NH2/NH-terminated β-Si3N4(0001) with 6.0 NH2 nm⁻² and 6.0 NH nm⁻², Zr atom (in C9H17N2Zr; bonded to 2 N and 5 C, and to N of the surface) of the adsorbed product of the step N-H* + ZrCp(NMe2)3 → N-Zr(C5H5)(NMe2)2* + HNMe2, coverage 0.67 per nm² | HSE06 ΔSCF on r2SCAN+rVV10 geometries (remark: its lab check passed, but had no case like this; its calibration, in a metal, may not carry over; the product may have lower forms; less sure for a transition metal in a compound) | Zr 3d5/2 BE (vs. E_vac of the adsorbate-free surface, one-point calibration to experiment): 184.57 eV
Al in Fm-3m, B step (close-packed, with a triangular microfacet) on the (111) surface, unreconstructed, one layer high, from the vicinal (775) surface with terraces 15.6 Å wide | LDA on rescaled PBEsol geometries (remark: the same calculation in r2SCAN+rVV10 missed its lab check) | formation energy per step-edge period: 254 meV | step line energy: 90.0 meV/Å
wurtzite GaN in P63mc, interstitial O, net spin 1 μB at charge -1 and 0 μB at charge -2, in a metastable form at charge -1 | r²SCAN (remark: one charge is never the lowest (negative U); such barriers missed their lab check, and real ones can be far lower) | classical electron trapping barrier from configuration-coordinate potential energy curves, defect charge -1 before capture: 0.01 eV | electron capture barrier from Marcus theory (initial charge state -1): 0.03 eV | activation barrier for capture of a hole at charge -2, Marcus model: 0.12 eV
Mo(CO)5(a) → Mo(CO)4(a) + CO(a) at the Si-terminated Mo3Si(110) surface | optB88-vdW//rev-vdW-DF2 (remark: the same calculation in rev-vdW-DF2 missed its lab check; a bond is so stretched that an adsorbate may be little more than its pieces; the saddle is mainly another motion than the bond's breaking) | activation energy from the adsorbed reactant: 0.21 eV
bare NiSi(010), in the setting Pnma, whose b is the shortest axis, surface Ni atom (bonded to H and 5 Si, and to Si of the adsorbate; 0.2 Å above the adsorbate-free surface's top heavy atom) beside reacted SiH4 (split into SiH3 (on Ni and Si) and H (on Si)), coverage 0.89 per nm² | r2SCAN ΔSCF on r2SCAN+rVV10 geometries (remark: its lab check passed, but had no case like this; the thin slab distorts; the surface is metastable, as it has a lower form; other products may be lower) | Ni 2p3/2 core-level shift with respect to the substrate line: -0.56 eV | initial-state contribution to the substrate-referenced nickel 2p3/2 binding-energy shift: -0.35 eV | Ni 2p3/2 XPS shift due to final-state effects, measured from the substrate's own peak: -0.21 eV
4H-carborundum in P6_3mc, #186, v_Si-F_i, 4H polytype, charge -2, spin 1/2, on the quasi-cubic site of Si, about Cs symmetry, nucleus: C with 4 Si at 1.86 to 1.90 Å, 2.86 Å from the atom with the most spin, mean of 2 alike | HSE06 | ¹³C hyperfine A-tensor eigenvalue closest to zero: 12.8 MHz | intermediate-magnitude principal value of the ¹³C hyperfine tensor: 12.9 MHz | principal ¹³C hyperfine coupling constant of largest magnitude: 24.6 MHz | part of the ¹³C hyperfine constant a_iso due to core-electron spin polarization: -3.75 MHz
SOCl2/c-TaN(100), clean surface, distorted, coverage 0.65 per nm², reacted: split into SO (on Ta) and 2 × Cl (on Ta), 2 S-Cl bonds opened | r2SCAN+rVV10 (remark: this method missed its lab check; distant slab atoms move, so it may depend on the cell's size; the thin slab distorts; the surface is metastable, as it has a lower form) | reactive adsorption energy relative to the gas-phase molecule (negative = exothermic): -8.25 eV
organosilicate glass (SiCOH) with CH3/Si = 1/3 (Si30C10O55H30 model), reaction Si-O + H2 → Si-H + H-O of one molecule with one Si-O bond, at one 1.63 Å bond picked for a low transition state, with the attacked Si bonded to 4 O, and the leaving O to 2 Si at an angle of 126° to the bond | PBE0-D3(BJ) on r2SCAN+rVV10 geometries (remark: barely checked against measurements; the glass is a bond-switching model; probably about 0.2 eV too low, to judge by coupled cluster on molecules) | ETS (vs. free gas + empty glass): 2.10 eV | E_act with respect to the molecule's most favorable state next to the bond: 2.23 eV
gas-phase dissociative ionization e⁻ + MoO(NMe2) → MoO⁺ + NMe2 + 2 e⁻ | B2GP-PLYP-D3(BJ)//ωB97X-D3(BJ) (remark: not checked against measurements; a ground state's spin is unsure) | 0 K thermochemical threshold energy: 11.17 eV
the gas-phase dissociation Al(CH2tBu)Cl2⁺ → Al(CH2tBu)Cl + Cl⁺ | ωB97M-V//ωB97X-D3(BJ) (remark: not checked against measurements) | dissociation energy at 0 K: 8.98 eV
Ru cluster with 3 atoms on Ti(0001), lowest form found, unreacted with the surface | r2SCAN+rVV10 (remark: this method missed its lab check; the slab's magnetism may be an artefact) | Eb/n relative to isolated adatoms (positive = attractive): 0.14 eV | single-atom removal energy, referenced to an isolated adatom on the surface: 0.21 eV | energy per metal atom referenced to the bulk phase of the metal: 0.07 eV | average binding energy per atom of the supported cluster, free-atom reference (positive = bound): 6.60 eV
fluorinated wurtzite ZnO(10-10), with 11.9 F per nm², reaction ZnBr* + F* → Zn vacancy + ZnFBr(g) at a top Zn atom (originally bonded to 4 F and 1 O), 1.34 nm² cell | HSE06-D3(BJ)//r2SCAN+rVV10 (remark: not checked against measurements; the surface is metastable, as it has a lower form) | energy change on desorption of the etch product: 2.60 eV
a free-standing (001) film of 3 cation layers cut from anatase (I41/amd) TiO2, bare | r2SCAN+rVV10 (remark: not checked against measurements) | mean bond length in cation plane 1 from each surface, averaged over both sides: 1.880 angstrom | mean bond length in cation plane 2 from each surface, averaged over both sides: 1.944 angstrom
Si(110) slab with H atoms on the remaining surface sites, gain peak (mostly the Si-H stretch of SiH bonded to Si) in the infrared difference spectrum (after less before, reacting groups only, field normal to the surface, 20 cm-1 line width) of the step SiH2Cl* → SiH* + HCl(g) (at two bonded surface atoms (Si-SiH2Cl and Si-H)), 1.3 nm² cell | r2SCAN+rVV10 (remark: the product may have lower forms) | ω_harm: 2021 cm^-1
Cl-terminated Si0.5Ge0.5(100)-(2×1) with one Cl per dimer atom, etch step (*Ge)2(*SiCl)GeCl + HCl(g) → (*Ge)(*SiCl)GeCl2 + *GeH (HCl breaking the Ge-Ge back bond), at the Ge that starts bonded to Cl at 2.16, Ge at 2.44, Ge at 2.45 and Si at 2.47 Å, whose 2.45 Å bond breaks, 1.22 nm² cell | r2SCAN+rVV10 (remark: its k-points omit Γ, so the gap may be too wide; one random arrangement of the alloy) | highest occupied orbital energy of the initial slab on the absolute vacuum scale: -6.31 eV | lowest unoccupied level of the slab relative to the vacuum level before reaction: -4.82 eV
amorphous In-Ga-Zn oxide (In:Ga:Zn = 2:2:1), O atom (bonded to 3 In and 1 Ga at 1.87 to 2.25 Å), defect-free, quenched sample 1 | r2SCAN with semicore states (remark: such values missed their lab check; a learned potential made the glass) | nuclear quadrupole coupling constant C_Q of ¹⁷O: -2.61 MHz
CH3NH2* dissociation to CH3* + NH2* over the Ru/Si-terminated CsCl-type RuSi(110) slab | r2SCAN+rVV10//rev-vdW-DF2 (remark: the same calculation in rev-vdW-DF2 missed its lab check) | activation energy from the adsorbed reactant: 2.56 eV | apparent activation energy relative to the gas-phase reactant: 1.28 eV
PdMgY in P-62m, #189, r2SCAN structure | HSE06 + Boltzmann transport with a constant mean free path (remark: the same calculation in r2SCAN missed its lab check; the mean Hall coefficient's sign depends on the scattering that is assumed; so anisotropic that a polycrystal's value can lie far from the mean) | apparent Hall density at T = 295 K based on the magnitude of the average RH: 20.0 ×10²² cm⁻³ | μH(295 K) per nm of mean free path: 0.184 cm²/(V s)
aqueous cleavage of the Si-Si bond of Si(OH)-Si across the dimer of a nine-atom cage cut from Si(100) and capped with H (a cluster model of silicon) by F⁻, 3 further explicit waters, etchant at 1 mol/L, associative path | r2SCAN-D4/SMD//B3LYP-D4 (remark: this method missed its lab check; the change with temperature is unreliable) | per-bond log10 TST rate (rate in s⁻¹) for 1 M etchant at T = 80 °C: 1.0
gaseous W2Cl8O2 in the saturated vapor over solid WOCl4, chain structure, space group I4, 1 formula unit per primitive cell | r2SCAN-D4//rev-vdW-DF2 (remark: the same calculation in rev-vdW-DF2 missed its lab check on differences between like compounds; melting and decomposition are ignored) | mole fraction at T(P_vap = 1 Torr): 1.9e-05
GeH4 adsorbed on the clean Ru(0001) surface, coverage 0.99 per nm², reacted: split into GeH (on Ru) and 3 × H (on Ru), 3 Ge-H bonds opened | rev-vdW-DF2 | d_min(Ge_ads-Ru_surf): 2.45 angstrom
gas-phase dissociative ionization e⁻ + HfCp → Hf⁺ + Cp + 2 e⁻ | PBE0-D3(BJ)//ωB97X-D3(BJ) (remark: not checked against measurements; an atom's spin-orbit lowering may be too small) | 0 K thermochemical threshold energy: 10.84 eV
one added water molecule (whole or as two hydroxyls) in amorphous In-Ga oxide (In:Ga = 1:5), at a site beside a void where it rests at charge 0 as two hydroxyls, with O bonded to Ga at 1.88 Å, Ga at 1.90 Å, and O bonded to Ga at 1.96 Å, Ga at 2.10 Å, Fermi level at the conduction band minimum, against water vapour | HSE06 (remark: a learned potential made the glass; not checked against measurements, and a related check on crystals missed; without dispersion; one site in one model) | charged-state formation energy (q = 0): -0.92 eV
Fe single atom on defective free-standing 1H-TaS2 monolayer with one missing Ta atom | rev-vdW-DF2 (remark: not checked against measurements; the atom falls into the opening, which then holds it; a hop in from further out wasn't calculated; leaving the opening costs more) | penetration barrier through the sheet from the landing site: 0.00 eV